Calculated properties

| Compound | System | Functional | Remark | Result |
|---|---|---|---|---|
| β-Si3N4(0001) surface with 6.0 NH2/nm² and 6.0 NH/nm² | reaction N-H* + GaMe3 → N-GaMe2* + CH4 (first ligand exchange), A = 1.50 nm² per surface cell | transition-state theory on ωB97M-V//r2SCAN+rVV10 | r2SCAN+rVV10 missed its lab check on barriers | log10 r (r in s⁻¹ per free site), from the gas phase at 1 Torr and 100 °C -7.4; log10 r (r in s⁻¹ per free site), from the gas phase at 1 Torr and 200 °C -6.1; log10 r (r in s⁻¹ per free site), from the gas phase at 1 Torr and 300 °C -5.1; log10 r (r in s⁻¹ per free site), from the gas phase at 1 Torr and 400 °C -4.5; base-10 logarithm of the rate constant (s⁻¹) at 100 °C, with the adsorbed state as the initial state -7.0; base-10 logarithm of the rate constant (s⁻¹) at 200 °C, with the adsorbed state as the initial state -2.8 |
| otherwise H-terminated Si(001)-(2×1) | reaction SiHCl3(g) → SiHCl2* + Cl* (dissociative adsorption) at neighbouring atoms of two dimers in one row (bare Si and bare Si), A = 2.36 nm² per surface cell | transition-state theory on RPBE//r2SCAN+rVV10 | r2SCAN+rVV10 missed its lab check on barriers | log10 r (r in s⁻¹ per free site), from the gas phase at 1 Torr and 400 °C -3.1; log10 r (r in s⁻¹ per free site), from the gas phase at 1 Torr and 600 °C -2.0; log10 r (r in s⁻¹ per free site), from the gas phase at 1 Torr and 800 °C -1.2; log10 r (r in s⁻¹ per free site), from the gas phase at 1 Torr and 1000 °C -0.7 |